First-principles data

EuLaI4 in C2/c, no. 15, Ti substitutional on Eu (Ti(Eu)), 1 in 4 / r2SCAN meta-GGA / substitutional energy: 3.49 eV
Ba3Au2Ge4 in C2/m, no. 12 / optB88-vdW / average DOS within approximately ±0.2 eV of the Fermi level: 0.557 states/eV per atom
Zr4CSb2As, (11-20) film, about 7 Å thick / HSE03 / average DOS within approximately ±0.2 eV of the Fermi level: 0.551 states/eV per atom
LiSbF6 in R-3 / HSE06 hybrid DFT (remark: doubtful: it includes the strain energy of another functional's geometry) / formation energy from the elements: -2.62 eV atom⁻¹
YCo2AlC in Cmcm, no. 63, Rh substitutional on Co (Rh(Co)), 1 in 12 / GGA-PBEsol / average DOS within approximately ±0.4 eV of the Fermi level: 0.606 states/eV per atom
BaSrCaLaTe4 in P2/m, no. 10 / HSE12s / average DOS within approximately ±0.4 eV of the Fermi level: 0.290 states/eV per atom / Hill shear modulus: 23.19 GPa / E_VRH: 58.34 GPa / ν_VRH: 0.258 / longitudinal wave velocity of the polycrystalline aggregate: 3.688 km s⁻¹ / shear sound speed (polycrystalline): 2.107 km s⁻¹
ZrZn3 in P6_3/mmc, no. 194, Sc substitutional on Zr (Sc(Zr)), 1 in 6 / DFT-LDA (remark: doubtful: it includes the strain energy of another functional's geometry) / substitutional energy: -0.10 eV
Nb5Se4 in I4/m, no. 87, Bi substitutional on Nb (Bi(Nb)) (7-fold site), 1 in 15 / r²SCAN+SOC (remark: doubtful: it includes the strain energy of another functional's geometry) / substitutional energy: 3.93 eV